Calculated properties

Calculations on CuAu-ordered GaAlN2 (P-4m2) (+3.38% shear strain between [100] and [001]) with PBEsol on HSE06 bands + SOC yield an electron mobility averaged over all directions at 300 K of 1094 cm²/Vs and an isotropically averaged hole mobility (T = 300 K) of 65.13 cm²/Vs. Experiment gives Al0.5Ga0.5N (alloy, P63mc) an electron mobility of 74 cm²/(V s) (film, 4.4e+18 carriers per cm³, n-type, Si-In co-doped). Experiment gives Al0.5Ga0.5N (alloy, wurtzite, P63mc) a hole mobility of 2.7 cm²/(V s) (film, 2.2e+17 carriers per cm³, p-type, Mg-doped, on AlN/sapphire template).

With DFT-HSE06, we obtain for Pb3Sn3SeS5 (Cm) a computed Eg^dir of 1.297 eV.

Calculations on tetragonal FeNi₃Al₄ (#123) (-1.2% biaxial strain in the (100) plane) with rev-vdW-DF2 yield a V/N of 12 Å³/atom.

Calculations on Rb2NaRhI4Br2 (C2/m) with DFT-PBEsol yield a V/N of 37 Å³/atom.

Calculations on cubic NaLiAgSb (#216) with DFT-PBEsol yield a compression modulus of 46 GPa.

With DFT-HSE06, we obtain for orthorhombic Sn₂Si₂CGe₃ (#38) (-1.5% uniaxial strain along [001]) (remark: doubtful: the k-mesh, or the interpolation on it, may be too coarse) a near-Fermi-level density of states (DOS, window half-width ≈ 0.2 eV) of 0.071 states/eV per atom.

With DFT-PBEsol, we obtain for tetragonal HgZn₄Te₅ (#119) (at 8 GPa) a V/N of 26 Å³/atom.

With HISS, we obtain for cubic NiIn₂ (#225) (remark: without LO-TO splitting) a highest Γ-point phonon frequency of 184 cm-1.

Calculations on rhombohedral Ti₂Ru₃Sb₂ (#160) with DFT-PBEsol (remark: doubtful) yield a low-frequency dielectric constant of 51.

Calculations on tetragonal La₂Mn₂O₃Te₂ (#139) (-1.6% biaxial strain in the (100) plane) with LDA+U yield a net magnetic moment μ of 0.0 Bohr magnetons per atom.

Calculations on orthorhombic LaPdPt₄ (#65) (on the lattice of LaPdNi4) with DFT-r2SCAN yield an average nearest-neighbor distance of 2.528 angstrom and an average first-shell bond length around the Pt site of 2.599 angstrom.

With DFT-PBEsol, we obtain for tetragonal Ti₂CuPd₅ (#139) (-1.2% biaxial strain in the (001) plane) a spin polarization near EF of 45.56 %, a largest on-site spin moment of 0.369 Bohr magnetons, an elastic strain energy of 3.380 meV per atom and an average in-plane stress (tensile positive) of -3.288 GPa.